Computed values

r²SCAN run on monoclinic gallium sesquioxide, Sn dopant on a Ga site complexed with an In dopant on a Ga site (SnGa–InGa), q = +1, 6-fold coordinated Ga site, host Ga–O bond lengths 1.94–2.07 Å (remark: such values missed their lab check, which had only other elements) finished: Ga 2p XPS binding energy shift from the pristine host (initial-state approximation, one atom 2.7 Å away from the defect center) = 0.43 eV, Ga 2p XPS binding energy shift from the pristine host (initial-state approximation, one atom 2.8 Å away from the defect center) = 0.46 eV, initial-state Ga 2p core-level binding-energy shift relative to the perfect crystal (single atom 4.1 Å from the defect center, lower value of the 2 inequivalent sites at that distance) = 0.24 eV, initial-state chemical shift of the gallium 2p binding energy, referenced to the perfect lattice, for the atom with the higher value of 2 distinct kinds lying 4.1 Å from the centre of the defect = 0.44 eV